Computed values

| Formula | System | Method | Remark | net Rh growth per cycle at 100 °C [atoms/nm²] |
|---|---|---|---|---|
| thermal atomic layer deposition of Rh on Rh(111) using [RhCl(PF3)2]2 and (CH3)2NNH2 | doses: 10 Pa for 2 s then 100 Pa for 10 s, with 5 s purges | a mean-field microkinetic model on optB88-vdW//rev-vdW-DF2 (worse than guessing on published processes) | this model missed its lab check; no growth of Rh; that may be false, as this functional puts deposition too far uphill | 0.00 |